{"compound": "B2 ruthenium monoaluminide", "system": "In dopant on a Ru site", "method": "RPBE", "remark": "not checked against measurements", "defect relaxation volume [Å³]": 8.6, "formation energy sensitivity to equibiaxial tensile strain in the (001) plane, ∂E_form/∂ε [meV/%]": -110, "slope of defect formation energy vs. axial tensile strain, uniaxial stress in the [100] direction [meV/%]": -38}